Simulation summary

clean (111) facet of Pt, reaction MoCl5 → MoCl4* + Cl* at a full inhibitor layer of bis(dimethylamino)dimethylsilane (bound by SiMe2(NMe2)2 → SiC6H17N2* + ½ H2; 1.2 per nm²), 1.67 nm² supercell, gas pressure 10 Pa
functional: transition-state theory on optB88-vdW//r2SCAN+rVV10
remark: not checked against measurements; its electronic state is in doubt; with estimated vibrations
Arrhenius activation energy of the reaction from the adsorbed state (400 °C): 0.17 eV
log10 of the rate constant of the reaction from the adsorbed state in s⁻¹ (400 °C): 12.0
log10 of the reverse rate constant in s⁻¹ (400 °C): 11.4
log10 of the forward rate per site in s⁻¹, ignoring the reverse reaction (400 °C): 4.1

a-Si₃N₄ with 4.3 NH₂/nm² and 4.3 NH/nm², reaction [C5H7O2]* + Hf(NMe2)4 → NMe2* + [C5H7O2]Hf(NMe2)3 (Hf(NMe2)4 = tetrakis(dimethylamido)hafnium) at a full inhibitor layer of acetylacetone (enol) (bound by Hacac + NH2* → C5H7O2* + NH3; 3.4 per nm²), 1.16 nm² supercell, gas pressure 10 Pa
functional: transition-state theory on r2SCAN+rVV10
remark: not checked against measurements; from a constrained structure, not a true saddle; its edge-sharing tetrahedra may be unusually reactive; one patch of a glass that a learned potential made; other bonds change too; the slab has a lower form; with estimated vibrations
Arrhenius activation energy of the reaction from the adsorbed state (250 °C): 5.60 eV
log10 of the prefactor of the reaction from the adsorbed state in s⁻¹ (250 °C): 13.1
log10 of the rate constant of the reaction from the adsorbed state in s⁻¹ (250 °C): -40.8
log10 of the reaction probability per collision (250 °C): -55.0

amorphous TiO2 with 4.1 OH per nm², reaction O-H* + MoO2Cl2 → O-MoO2Cl* + HCl, 1.46 nm² cell, gas at 10 Pa
functional: transition-state theory on HSE06-D3(BJ)//r2SCAN+rVV10
remark: r2SCAN+rVV10 missed its lab check on sticking probabilities; a higher saddle may lie on the way; one patch of a glass that a learned potential made
Arrhenius activation energy of the reaction from the adsorbed state (250 °C): 0.23 eV
log10 of the rate constant of the reaction from the adsorbed state in s⁻¹ (250 °C): 11.3
log10 of the reverse rate constant in s⁻¹ (250 °C): 10.6
log10 of the reaction probability per collision (250 °C): 0.0

clean (110) facet of W, reaction HfCl4 → HfCl3* + Cl* at a full inhibitor layer of isopropanol (bound by iPrOH → C3H7O* + ½ H2; 4.0 per nm²), 1.48 nm² supercell, gas pressure 10 Pa
functional: transition-state theory on r2SCAN+rVV10
remark: not checked against measurements; from a constrained structure, not a true saddle; the inhibitors move aside, over an unknown barrier; the top may be a constrained point on the way into the layer; with estimated vibrations
Arrhenius activation energy of the reaction from the adsorbed state (250 °C): 0.75 eV
log10 of the prefactor of the reaction from the adsorbed state in s⁻¹ (250 °C): 12.1
log10 of the rate constant of the reaction from the adsorbed state in s⁻¹ (250 °C): 4.9
log10 of the reverse rate constant in s⁻¹ (250 °C): -1.7
log10 of the forward rate per site in s⁻¹, ignoring the reverse reaction (250 °C): -4.9